{"formula": "ScRuPtSn", "sg": "I-4m2", "case": "(100) surface, 6.4 Å film", "xc": "r²SCAN+SOC", "surface energy [J/m²]": 1.71}
{"formula": "(110)-oriented Ru3Ta2La surface", "sg": "P4/mmm", "case": "4.4 Å film", "xc": "HSEsol+SOC", "remark": "doubtful: it includes the strain energy of another functional's geometry", "surface energy [J/m²]": 2.16}
{"formula": "In2Al2PSb3", "sg": "Cm", "case": "(010) surface, 10.9 Å film", "xc": "BEEF-vdW", "remark": "doubtful: it includes the strain energy of another functional's geometry", "surface energy [J/m²]": 0.51}
{"formula": "MgZr5Zn4", "sg": "P4/mmm", "case": "(101) surface, 13.0 Å film", "xc": "DFT (PBEsol)", "surface energy [J/m²]": 1.79}
{"formula": "(11-20)-oriented Cu2AgCo surface", "sg": "R3m", "case": "3.9 Å film", "xc": "PET-OMat-S (machine-learned potential)", "surface energy [J/m²]": 1.40}
{"formula": "(001)-oriented AlWO4 surface", "sg": "P21/c", "case": "10.0 Å film", "xc": "HSE06 hybrid DFT", "remark": "doubtful: it includes the strain energy of another functional's geometry", "surface energy [J/m²]": 1.22}
{"formula": "CdZnO2", "sg": "Pna21", "case": "(100) surface, 8.8 Å film", "xc": "DFT (PBEsol)", "surface energy [J/m²]": 0.85}
{"formula": "(10-10)-oriented Ag3Au2Y3 surface", "sg": "P-62m", "case": "19.1 Å film", "xc": "HSE06 hybrid DFT", "remark": "doubtful: it includes the strain energy of another functional's geometry", "surface energy [J/m²]": 1.36}
{"formula": "(100)-oriented SrSbO2Cl surface", "sg": "Cmcm", "case": "8.5 Å film", "xc": "DFT (PBEsol)", "surface energy [J/m²]": 0.84}
{"formula": "(100)-oriented MoHfGe surface", "sg": "Pnma", "case": "3.5 Å film", "xc": "DFT (PBEsol)", "surface energy [J/m²]": 2.66}
{"formula": "(0001)-oriented Ag3Mg surface", "sg": "P63/mmc", "case": "7.1 Å film", "xc": "PET-OMat-S (machine-learned potential)", "surface energy [J/m²]": 0.77}
{"formula": "(11-20)-oriented ZnSrSi surface", "sg": "P63/mmc", "case": "8.5 Å film", "xc": "DFT (PBEsol)", "surface energy [J/m²]": 1.05}
{"formula": "(110)-oriented NiCo2Fe3 surface", "sg": "P4mm", "case": "5.2 Å film", "xc": "MEAM (force field)", "surface energy [J/m²]": 2.20}
{"formula": "(101)-oriented AuNi2Zr2 surface", "sg": "P4/mbm", "case": "10.4 Å film", "xc": "DFT (PBEsol)", "surface energy [J/m²]": 2.10}
{"formula": "(001)-oriented Au3Yb surface", "sg": "Pmmn", "case": "15.6 Å film", "xc": "DFT (PBEsol)", "surface energy [J/m²]": 1.12}
{"formula": "(11-20)-oriented Cu3Ni surface", "sg": "P-6m2", "case": "3.7 Å film", "xc": "PBEsol+SOC", "surface energy [J/m²]": 2.08}
{"formula": "(110)-oriented Mo4W5Nb surface", "sg": "P4/mmm", "case": "8.9 Å film", "xc": "HISS", "remark": "doubtful: it includes the strain energy of another functional's geometry", "surface energy [J/m²]": 3.75}
{"formula": "(110)-oriented InPd2Mg3 surface", "sg": "P4/mmm", "case": "4.4 Å film", "xc": "rev-vdW-DF2", "remark": "doubtful: it includes the strain energy of another functional's geometry", "surface energy [J/m²]": 1.02}
{"formula": "(101)-oriented PdNb2 surface", "sg": "I4/mcm", "case": "4.0 Å film", "xc": "BEEF-vdW", "remark": "doubtful: it includes the strain energy of another functional's geometry", "surface energy [J/m²]": 1.90}
{"formula": "WCr3Al2C2", "sg": "P3m1", "case": "(11-20) surface, 7.2 Å film", "xc": "DFT (PBEsol)", "remark": "doubtful", "surface energy [J/m²]": 2.87}
{"formula": "Mn2Pd3Au6", "sg": "C2/m", "case": "(001) surface, 9.8 Å film", "xc": "PBEsol+SOC", "surface energy [J/m²]": 1.73}
{"formula": "(100)-oriented Cu4Ni2Ca surface", "sg": "I4/mmm", "case": "9.3 Å film", "xc": "PET-OMat-S (machine-learned potential)", "surface energy [J/m²]": 1.35}
{"formula": "Nb5Ru6Pt", "sg": "Immm", "case": "(001) surface, 19.0 Å film", "xc": "PET-OMAD-S (machine-learned potential)", "surface energy [J/m²]": 2.61}
{"formula": "Mg6AgAl", "sg": "I4/mmm", "case": "(100) surface, 8.9 Å film", "xc": "r2SCAN meta-GGA", "surface energy [J/m²]": 0.80}